Calculated properties

formula & case & method & remark & ¹⁷O quadrupolar coupling constant C_Q [MHz] \\
\hline
InGaZnO$_4$ quenched into the amorphous state at 3 K ps⁻¹ & O atom (bonded to 1 In, 1 Ga and 1 Zn; 3.05 Å from the defect) at an O vacancy holding one H (charge -1; as H on metal; the missing O was bonded to 2 Ga and 1 Zn; nearest metals Zn at 1.4 Å, Ga at 1.4 Å, Ga at 2.0 Å, Zn at 3.4 Å and Zn at 3.7 Å) & HSE06 on r2SCAN geometries & such values missed their lab check; a learned potential made the glass; it may ionize in a larger cell; metals trap two of the electrons, and in HSE06 such forms are almost never as stable as charge +1 & 3.57 \\